Simulation summary

We ran r2SCAN on Y6P3Te2S (C2/m, No. 12) and found that its mean distance from Te to its 6 nearest neighbours is 3.083 Å and its mean distance from S to its 6 nearest neighbours is 2.956 Å.